| Crystal | System | Theory | Remark | Result |
|---|---|---|---|---|
| an O vacancy near the interface of amorphous Al2O3 on monolayer MoS2 | 6.2 Å into the amorphous Al2O3 from interface 1, total charge 0, reaction: the O vacancy + H2 → 2 H on its cations | RPBE | one path at one site in one model; may include a change elsewhere in the stack; the H2 is bound to the site; more than one step, with one saddle converged; not checked against measurements | energy of the transition state relative to the final state 2.63 eV |
| otherwise adsorbate-free Al0.25Ga0.75N(10-10) surface | reaction NH3(g) + CH3* → NH2* + CH4(g) (exchange with a surface group; the molecule's H atom bonds to the surface group's C atom, and the rest of the molecule stays on the surface) at a surface Ga atom, H on an adjacent N, 1.29 nm² surface cell | r2SCAN+rVV10 | not checked against measurements; a higher saddle may lie on the way; one random arrangement of the alloy; the barrier may be largely the molecule's release from another site; the saddle covers only a later part of the step; the saddle covers only part of the step | energy barrier of the reverse surface reaction, from adsorbed products 0.54 eV |
| an N dangling bond (backed by two Si) near the interface of Si3N4 on Si(001) | 3.0 Å into the amorphous Si3N4 from interface 1, total charge 0, reaction: N-H + H′2 → N-H′ + HH′ | HISS | one path at one site in one model; the products have a lower arrangement; not checked against measurements | energy of the transition state relative to the final state 1.79 eV; reaction energy 0.40 eV |
| α-cristobalite SiO2(101) with 4.9 single silanols per nm² | etch step (*O)3Si(SH) + HF(g) → (*O)2SiF(SH) + *OH (HF breaking the Si-O back bond), 1.63 nm² cell | RPBE//r2SCAN+rVV10 | r2SCAN+rVV10 missed its lab check on barriers | backward activation energy E_a,b 0.01 eV |
| 2×1-reconstructed Ge(001), otherwise H-terminated | reaction GeCl3* + H* → GeCl2* + HCl(g) (elimination from an adsorbed fragment; the group's Cl leaves with the other site's H) at neighbouring atoms of two dimers in one row (Ge-GeCl3 and Ge-H), 2.56 nm² surface cell | HSE06-D3(BJ)//r2SCAN+rVV10 | not checked against measurements; the path's product lies well above the lowest | energy barrier of the reverse surface reaction, from adsorbed products 0.14 eV |
| a Ge dangling bond (backed by three Ge) near the interface of HfO2 on Ge(001) | 0.7 Å into the Ge from interface 2, the lower (001) face of Ge against HfO2, total charge 0, reaction: among the atoms of Ge• + HCl, a step that breaks Ge-Ge, Hf-O and O-H and forms Ge-H and Hf-Cl | RPBE | one path at one site in one model; a more direct path may be much lower; the end is hardly a minimum; the climb out of an intermediate well exceeds this barrier; more than one step, with one saddle converged; the products have a lower arrangement; not checked against measurements | energy of the transition state relative to the final state 0.00 eV |
| chlorinated α-Al2O3(0001) (terminal Cl: 5.1 per nm², bridging OH: 5.1 per nm²) | reaction O-H* + ZrCp(NMe2)3 → O-Zr(C5H5)(NMe2)2* + HNMe2 (first ligand exchange), 1.37 nm² surface cell | RPBE//r2SCAN+rVV10 | r2SCAN+rVV10 missed its lab check on barriers; a higher saddle may lie on the way; a lower path may exist; the saddle covers only a later part of the step; the saddle covers only part of the step | reverse barrier from an intermediate 3.80 eV |
| 5-fold site on the ScF3(100) surface | ligand transfer F* + Sn(acac)2 → acac* + SnF(acac), which hands acac to a top Sc atom (originally bonded to 5 F), 1.62 nm² surface cell | HSE06-D3(BJ)//r2SCAN+rVV10 | r2SCAN+rVV10 missed its lab check on barriers; a higher saddle may lie on the way; a lower path may exist; the saddle covers only a later part of the step; the saddle covers only part of the step | transition-state energy relative to the adsorbed products 0.32 eV |
| •Ge≡Ge3 defect near the Al2O3/Ge(001) interface | 0.7 Å into the Ge from interface 1, the upper (001) face of Ge against Al2O3, total charge 0, reaction: Ge-H + H′2 → Ge-H′ + HH′ | HISS | one path at one site in one model; an end point may not be fully relaxed; the climb out of an intermediate well exceeds this barrier; more than one step, with one saddle converged; HSE06 and r2SCAN have different tops; not checked against measurements | energy of the transition state relative to the final state 0.29 eV |
| otherwise clean (001) surface of GaAs in the β2(2×4) structure | reaction C2H5* → H* + C2H4(g) (β-hydride elimination; the group's β H atom goes to a surface Ga atom that is bonded to its site) at the two atoms of one dimer (As-C2H5 and bare As), dimer in the top layer, surface cell of 2.55 nm² | rev-vdW-DF2//r2SCAN+rVV10 | not checked against measurements; the saddle covers only part of the step | activation energy of the reverse step, largest rise from a minimum to a saddle 0.42 eV |
| 2×1-reconstructed Ge(001), otherwise H-terminated | reaction Ge2H6(g) → GeH3* + GeH3* (dissociative adsorption; GeH3 goes to the Ge atom and GeH3 to the Ga atom) at the two atoms of one dimer (bare Ge and bare Ga), 2.56 nm² surface cell | HSE06-D3(BJ)//r2SCAN+rVV10 | r2SCAN+rVV10 missed its lab check on barriers; its electronic state is in doubt | ΔE‡_rev 1.39 eV |
| (100) surface of Si0.5Ge0.5 in the 2×1 reconstruction with one Cl at each end of every dimer | etch step (*Ge)SiCl3 + *Ge-Cl → *Ge + *Ge + SiCl4(g) (SiCl4 leaving, with a neighbour's Cl; once the site has reacted with 2 Cl2), at the Si that starts bonded to Cl at 2.07, Cl at 2.07, Cl at 2.08, Cl at 2.68 and Ge at 2.55 Å, whose 2.55 Å bond breaks, 1.22 nm² cell | RPBE//r2SCAN+rVV10 | r2SCAN+rVV10 missed its lab check on barriers; includes the strain of a crowded layer; may include the relief of strain in an etched pit; one random arrangement of the alloy | backward activation energy E_a,b (adsorbed products as reference) 3.85 eV |